First-principles data

According to GFN1-xTB (tight binding), TaPd7 in I4/mmm, #139 (+1.5% equibiaxial strain in (110)) has an energy relative to the unstrained cell of 5.133 meV/atom and a mean in-plane stress, positive in tension of 3.471 GPa.
According to PET-OMat-S (machine-learned potential), Sc3SiS2 in Immm, #71 (-0.5% equibiaxial strain in (001)) has an energy relative to the unstrained cell of 0.530 meV/atom and a mean in-plane stress, positive in tension of -0.918 GPa.
At the PET-MAD-S 1.6 (machine-learned potential) level, ordered InP0.6Sb0.4 in Imm2, #44 (+1.5% equibiaxial strain in (001)) shows an energy relative to the unstrained cell of 2.832 meV/atom and a mean in-plane stress, positive in tension of 1.014 GPa.
According to r2SCAN meta-GGA, Hg5S2Te3 in I-4m2 (+1.12% shear strain between [001] and [110]) has an energy relative to the unstrained cell of 0.145 meV/atom and a shear stress of 0.127 GPa.
At the GFN1-xTB (tight binding) level, GeSi5 in C222, #21 (-1.5% equibiaxial strain in (001)) shows an energy relative to the unstrained cell of 4.169 meV/atom and a mean in-plane stress, positive in tension of -2.022 GPa.
According to rev-vdW-DF2, LaF2I in R-3m, #166 ((0001)-plane biaxial strain: +3%, cell clamped out of plane) has an energy relative to the unstrained cell of 18.33 meV/atom and a mean in-plane stress, positive in tension of 4.050 GPa.
At the PET-MAD-S 1.6 (machine-learned potential) level, Au6InSb in Pmm2 (+3% uniaxial strain along [100], other dimensions held) (remark: doubtful: it relaxed to a cell whose proportions differ from the given one's by over 8%) shows an energy relative to the unstrained cell of 6.354 meV/atom and a uniaxial stress, positive in tension of 3.198 GPa.
According to SevenNet-l3i5 (machine-learned potential), A15 V3Al ((001)-plane biaxial strain: +1.5%, cell clamped out of plane) has an energy relative to the unstrained cell of -3.814 meV/atom and a mean in-plane stress, positive in tension of 1.002 GPa.
According to DFT (PBEsol), KBe2F5 in C2, #5 (uniaxially strained by +1% along [001], zero transverse strain) has an energy relative to the unstrained cell of -0.121 meV/atom and a uniaxial stress, positive in tension of 0.233 GPa.
According to MACE-MPA-0+D3(BJ) (machine-learned potential), ordered K2LiAl0.5Ga0.5P2 in I222, #23 ((001)-plane biaxial strain: +1.5%, cell clamped out of plane) has an energy relative to the unstrained cell of 2.768 meV/atom and a mean in-plane stress, positive in tension of 1.293 GPa.
At the MS0 level, ordered Mg0.25Hg0.75S in R3m, #160 (+2.4% equibiaxial strain in (0001)) shows an energy relative to the unstrained cell of 8.905 meV/atom and a mean in-plane stress, positive in tension of 2.396 GPa.
At the DFT (PBEsol) level, a freestanding sheet of CdBr2 (+2% in-plane uniaxial strain perpendicular to the shortest lattice vector, other dimensions fixed) shows an energy relative to the unstrained cell of 1.381 meV/atom and a uniaxial stress, positive in tension of 0.548 N/m.
According to CHGNet 0.3.0 (machine-learned potential), epsilon-Bi2O3 (-1.2% equibiaxial strain in (001)) (remark: doubtful: it relaxed to a cell whose proportions differ from the given one's by over 8%) has an energy relative to the unstrained cell of 1.104 meV/atom and a mean in-plane stress, positive in tension of -0.772 GPa.
At the PET-OMat-S (machine-learned potential) level, Cs3RbOI2 in Immm, #71 (-1% equibiaxial strain in (001)) shows an energy relative to the unstrained cell of 0.643 meV/atom and a mean in-plane stress, positive in tension of -0.222 GPa.
At the r2SCAN meta-GGA level, TiRuSi in Pnma (+2% uniaxial strain along [010], other dimensions held) shows an energy relative to the unstrained cell of 5.318 meV/atom and a uniaxial stress, positive in tension of 5.853 GPa.
According to PET-OMat-S (machine-learned potential), ordered Sr0.5Ca0.5Te2 in P4/nbm, #125 (-0.8% [110] uniaxial strain) has an energy relative to the unstrained cell of 0.549 meV/atom and a uniaxial stress, positive in tension of -0.663 GPa.
At the PET-OMat-S (machine-learned potential) level, V6Ru7 in R-3m (-0.75% uniaxial strain along [0001]) shows an energy relative to the unstrained cell of 0.418 meV/atom and a uniaxial stress, positive in tension of -1.248 GPa.
At the optB88-vdW level, SiO2 in P6_222, #180 (+1.6% [0001] uniaxial strain) shows an energy relative to the unstrained cell of 1.073 meV/atom and a uniaxial stress, positive in tension of 1.581 GPa.
At the PET-OMAD-S (machine-learned potential) level, orthorhombic NiGe (uniaxially strained by -1.5% along [001], zero transverse strain) shows an energy relative to the unstrained cell of 1.710 meV/atom and a uniaxial stress, positive in tension of -2.796 GPa.
According to r2SCAN meta-GGA, SnTe2 in Pa-3 (+1.5% biaxial strain in the (111) plane) has an energy relative to the unstrained cell of 1.056 meV/atom and a mean in-plane stress, positive in tension of 0.308 GPa.
At the r2SCAN+D3(BJ) level, ordered HfS1.2Te0.8 in P3m1, #156 (+1.5% equibiaxial strain in (0001)) shows an energy relative to the unstrained cell of 4.023 meV/atom and a mean in-plane stress, positive in tension of 1.851 GPa.
At the PET-OMAD-S (machine-learned potential) level, LiNbO3-type ZnTiO3 in R3c, #161 (uniaxially strained by +3.6% along [0001], zero transverse strain) shows an energy relative to the unstrained cell of 9.672 meV/atom and a uniaxial stress, positive in tension of 8.058 GPa.
At the rSCAN level, Cs2NaScCl6 double perovskite in Fm-3m (+2% biaxial strain in the (001) plane, other dimensions held) shows an energy relative to the unstrained cell of 2.099 meV/atom and a mean in-plane stress, positive in tension of 1.026 GPa.
According to PET-OMat-S (machine-learned potential), RuCoNi2 in Imm2, #44 (-0.75% [001] uniaxial strain) has an energy relative to the unstrained cell of 0.553 meV/atom and a uniaxial stress, positive in tension of -1.958 GPa.